transition-state theory on rev-vdW-DF2//r²SCAN+rVV10 predicts that the reaction SiH3CH3(g) → SiH2CH3* + H* (dissociative adsorption) at the two atoms of one dimer (bare Si and bare Si) on clean Si0.5Ge0.5(001)-2×1 (2.46 nm² cell) (remark: r2SCAN+rVV10 missed its lab check on barriers; one random arrangement of the alloy) has a log rate (base 10, s⁻¹ per free site) with the gas at 1 Torr as the initial state, at 400 °C of 2.2, a log rate (base 10, s⁻¹ per free site) with the gas at 1 Torr as the initial state, at 600 °C of 2.2, a log rate (base 10, s⁻¹ per free site) with the gas at 1 Torr as the initial state, at 800 °C of 2.2, a log rate (base 10, s⁻¹ per free site) with the gas at 1 Torr as the initial state, at 1000 °C of 2.3, a log10 of the rate constant in s⁻¹ from the adsorbed state at 400 °C of 9.9 and a log10 of the rate constant in s⁻¹ from the adsorbed state at 600 °C of 10.4.

transition-state theory on rev-vdW-DF2//r²SCAN+rVV10 predicts that the etch step (*Si)2(*SiH)SiH + Br2(g) → (*Si)2SiHBr + *SiHBr (Br2 breaking the Si-Si dimer bond) on Si(100)-(2×1), with one H on each dimer atom (1.18 nm² cell) (remark: r2SCAN+rVV10 missed its lab check on barriers; a lower path may exist) has a lg(r/s⁻¹) per free surface site at 25 °C, starting from the gas at a pressure of 1 Torr of 1.9, a lg(r/s⁻¹) per free surface site at 250 °C, starting from the gas at a pressure of 1 Torr of 2.1, a lg(r/s⁻¹) per free surface site at 600 °C, starting from the gas at a pressure of 1 Torr of 2.3, a log10 of the rate constant (s⁻¹) from the adsorbed state at 25 °C of 6.5, a log10 of the rate constant (s⁻¹) from the adsorbed state at 250 °C of 9.1 and a log10 of the rate constant (s⁻¹) from the adsorbed state at 600 °C of 10.5.

transition-state theory on RPBE//r²SCAN+rVV10 gives the reaction N-H* + SiHCl3 → N-SiHCl2* + HCl (first ligand exchange) on β-Si3N4(0001) with mixed NH2 (6.0 per nm²) and NH (6.0 per nm²) termination (1.50 nm² supercell) (remark: r2SCAN+rVV10 missed its lab check on barriers; a lower path may exist) a log rate (base 10, s⁻¹ per free site) with the gas at 1 Torr as the initial state, at 100 °C of -9.4, a log rate (base 10, s⁻¹ per free site) with the gas at 1 Torr as the initial state, at 200 °C of -7.3, a log rate (base 10, s⁻¹ per free site) with the gas at 1 Torr as the initial state, at 300 °C of -5.9 and a log rate (base 10, s⁻¹ per free site) with the gas at 1 Torr as the initial state, at 400 °C of -4.9.

transition-state theory on r²SCAN+rVV10 gives the reaction Si3H8(g) + H* → Si2H5* + SiH4(g) (exchange with a surface group; the molecule's Si atom gives one of its own H atoms to the leaving group, and takes the surface's) at a surface Ge atom on H-covered Ge(110) (1.36 nm² cell) (remark: not checked against measurements) a log rate (base 10, s⁻¹ per free site) with the gas at 1 Torr as the initial state, at 300 °C of -11.8, a log rate (base 10, s⁻¹ per free site) with the gas at 1 Torr as the initial state, at 400 °C of -9.9, a log rate (base 10, s⁻¹ per free site) with the gas at 1 Torr as the initial state, at 500 °C of -8.4, a log10 of the rate constant in s⁻¹ from the adsorbed state at 300 °C of -3.1, a log10 of the rate constant in s⁻¹ from the adsorbed state at 400 °C of -0.9 and a log10 of the rate constant in s⁻¹ from the adsorbed state at 500 °C of 0.8.

transition-state theory on rev-vdW-DF2//r²SCAN+rVV10 predicts that the etch step (*O)3SiF + CHF3(g) → (*O)2SiF2 + *OCHF2 (CHF3 breaking the Si-O back bond) on (101) surface of α-cristobalite SiO2 with a single-silanol density of 4.9 nm⁻² (cell area 1.63 nm²) (remark: r2SCAN+rVV10 missed its lab check on barriers) has a log10 of the rate of passage through the TS in s⁻¹ per free site from the gas-phase reactant at 1 Torr and 25 °C of -39.4, a log10 of the rate of passage through the TS in s⁻¹ per free site from the gas-phase reactant at 1 Torr and 250 °C of -21.8, a log10 of the rate of passage through the TS in s⁻¹ per free site from the gas-phase reactant at 1 Torr and 600 °C of -12.2, a log10 of the rate constant in s⁻¹ for reaction from the adsorbed state at 25 °C of -33.5, a log10 of the rate constant in s⁻¹ for reaction from the adsorbed state at 250 °C of -14.0 and a log10 of the rate constant in s⁻¹ for reaction from the adsorbed state at 600 °C of -3.6.

transition-state theory on ωB97M-V//r²SCAN+rVV10 gives the etch step CF3I(g) → CF3 (on 1 O and 2 Sr) + I (on 2 Sr) (CF3I breaking its C-I bond) on clean SrO-terminated (001) surface of tetragonal SrTiO3 (1.21 nm² supercell) (remark: not checked against measurements) a lg(r/s⁻¹) per free surface site at 250 °C, starting from the gas at a pressure of 1 Torr of -9.8, a lg(r/s⁻¹) per free surface site at 600 °C, starting from the gas at a pressure of 1 Torr of -5.0, a log10 of the rate constant (s⁻¹) from the adsorbed state at 25 °C of -19.9, a log10 of the rate constant (s⁻¹) from the adsorbed state at 250 °C of -5.8 and a log10 of the rate constant (s⁻¹) from the adsorbed state at 600 °C of 1.7.

transition-state theory on HSE06-D3(BJ)//r²SCAN+rVV10 predicts that the ligand transfer F* + HI → I* + HF, which hands I to a top Al atom (originally bonded to 3 O and 3 F) on fluorine-passivated α-Al2O3(0001) with 15.3 fluorine atoms per nm² (1.37 nm² supercell) (remark: r2SCAN+rVV10 missed its lab check on barriers; a lower path may exist) has a lg(r/s⁻¹) per free surface site at 150 °C, starting from the gas at a pressure of 1 Torr of -37.6, a lg(r/s⁻¹) per free surface site at 250 °C, starting from the gas at a pressure of 1 Torr of -29.8, a lg(r/s⁻¹) per free surface site at 350 °C, starting from the gas at a pressure of 1 Torr of -24.5, a log10 of the rate constant (s⁻¹) from the adsorbed state at 150 °C of -30.7, a log10 of the rate constant (s⁻¹) from the adsorbed state at 250 °C of -22.5 and a log10 of the rate constant (s⁻¹) from the adsorbed state at 350 °C of -16.9.

transition-state theory on RPBE//r²SCAN+rVV10 gives the reaction SiH2Cl2(g) → SiH2Cl* + Cl* (dissociative adsorption; SiH2Cl goes to the Sn atom and Cl to the Si atom) at the two atoms of one dimer (bare Si and bare Sn) on otherwise H-terminated Si(001)-(2×1) (2.36 nm² supercell) (remark: r2SCAN+rVV10 missed its lab check on barriers; a barrierless path may exist) a log rate (base 10, s⁻¹ per free site) with the gas at 1 Torr as the initial state, at 400 °C of -3.3, a log rate (base 10, s⁻¹ per free site) with the gas at 1 Torr as the initial state, at 600 °C of -2.2, a log rate (base 10, s⁻¹ per free site) with the gas at 1 Torr as the initial state, at 800 °C of -1.4 and a log rate (base 10, s⁻¹ per free site) with the gas at 1 Torr as the initial state, at 1000 °C of -0.9.

transition-state theory on RPBE//r²SCAN+rVV10 gives the reaction CBr4(g) → CBr3* + Br* (dissociative adsorption; CBr3 goes to the P atom and Br to the In atom) at two top atoms that surface each other across a trough (bare In and bare P) on unpassivated clean InP(110) surface (1.47 nm² supercell) (remark: r2SCAN+rVV10 missed its lab check on barriers; its electronic state is in doubt) a log rate (base 10, s⁻¹ per free site) with the gas at 1 Torr as the initial state, at 400 °C of -6.0, a log rate (base 10, s⁻¹ per free site) with the gas at 1 Torr as the initial state, at 550 °C of -4.5 and a log rate (base 10, s⁻¹ per free site) with the gas at 1 Torr as the initial state, at 700 °C of -3.3.

transition-state theory on HSE06-D3(BJ)//r²SCAN+rVV10 predicts that the etch step CF4(g) → CF3 (on 1 O and 1 Ti) + F (on 1 Ti) (CF4 breaking its C-F bond) on (110)-oriented rutile TiO2 with a bare surface (1.15 nm² supercell) (remark: not checked against measurements; sensitive to the slab's thickness) has a lg(r/s⁻¹) per free surface site at 25 °C, starting from the gas at a pressure of 1 Torr of -37.9, a lg(r/s⁻¹) per free surface site at 250 °C, starting from the gas at a pressure of 1 Torr of -20.6, a lg(r/s⁻¹) per free surface site at 600 °C, starting from the gas at a pressure of 1 Torr of -11.1, a log10 of the rate constant (s⁻¹) from the adsorbed state at 25 °C of -31.8, a log10 of the rate constant (s⁻¹) from the adsorbed state at 250 °C of -12.8 and a log10 of the rate constant (s⁻¹) from the adsorbed state at 600 °C of -2.7.

transition-state theory on r²SCAN+rVV10 predicts that the etch step CH2F2(g) → CH2F (on 1 Mg and 1 O) + F (on 1 Mg) (CH2F2 breaking its C-F bond) on bare (100)-oriented MgO substrate (cell area 1.41 nm²) (remark: not checked against measurements) has a log10 of the rate of passage through the TS in s⁻¹ per free site from the gas-phase reactant at 1 Torr and 25 °C of -29.8, a log10 of the rate of passage through the TS in s⁻¹ per free site from the gas-phase reactant at 1 Torr and 250 °C of -16.2, a log10 of the rate of passage through the TS in s⁻¹ per free site from the gas-phase reactant at 1 Torr and 600 °C of -8.8, a log10 of the rate constant in s⁻¹ for reaction from the adsorbed state at 25 °C of -25.8, a log10 of the rate constant in s⁻¹ for reaction from the adsorbed state at 250 °C of -9.4 and a log10 of the rate constant in s⁻¹ for reaction from the adsorbed state at 600 °C of -0.7.

transition-state theory on r²SCAN+rVV10 predicts that the etch step HF(g) → F (on 3 Pd) + H (on 3 Pd) (HF breaking its H-F bond) on clean Pd(111) slab (1.05 nm² supercell) (remark: not checked against measurements; r2SCAN+rVV10's magnetism here may be an artefact) has a lg(r/s⁻¹) per free surface site at 25 °C, starting from the gas at a pressure of 1 Torr of -3.7, a lg(r/s⁻¹) per free surface site at 250 °C, starting from the gas at a pressure of 1 Torr of -0.7, a lg(r/s⁻¹) per free surface site at 600 °C, starting from the gas at a pressure of 1 Torr of 1.1, a log10 of the rate constant (s⁻¹) from the adsorbed state at 25 °C of 0.0, a log10 of the rate constant (s⁻¹) from the adsorbed state at 250 °C of 4.9 and a log10 of the rate constant (s⁻¹) from the adsorbed state at 600 °C of 7.5.

transition-state theory on r²SCAN+rVV10 gives the ligand transfer F* + BCl3 → Cl* + BFCl2, which hands Cl to the added Hf atom (originally bonded to 6 F) on HfF4(100) with a single HfF4 unit added (1.52 nm² supercell) (remark: this method missed its lab check on barriers; a higher saddle may lie on the way) a lg(r/s⁻¹) per free surface site at 150 °C, starting from the gas at a pressure of 1 Torr of 4.5, a lg(r/s⁻¹) per free surface site at 250 °C, starting from the gas at a pressure of 1 Torr of 3.8, a lg(r/s⁻¹) per free surface site at 350 °C, starting from the gas at a pressure of 1 Torr of 3.3, a log10 of the rate constant (s⁻¹) from the adsorbed state at 150 °C of 7.4, a log10 of the rate constant (s⁻¹) from the adsorbed state at 250 °C of 8.7 and a log10 of the rate constant (s⁻¹) from the adsorbed state at 350 °C of 9.6.

transition-state theory on r²SCAN+rVV10 gives the reaction PH3(g) → PH2* + H* (dissociative adsorption; PH2 goes to the Ge atom and H to the P atom) at the two atoms of one dimer (bare Ge and bare P) on clean Ge(001)-2×1 (2.56 nm² cell) (remark: this method missed its lab check on barriers) a log rate (base 10, s⁻¹ per free site) with the gas at 1 Torr as the initial state, at 300 °C of 2.6, a log rate (base 10, s⁻¹ per free site) with the gas at 1 Torr as the initial state, at 400 °C of 2.6 and a log rate (base 10, s⁻¹ per free site) with the gas at 1 Torr as the initial state, at 500 °C of 2.6.